DFT results

the (10-10) surface of hexagonal (P-3m1) La2O3 (clean, lowest-energy termination found) was studied in r2SCAN+rVV10 (remark: not checked against measurements), where its surface energy γ equals 1.65 J m⁻².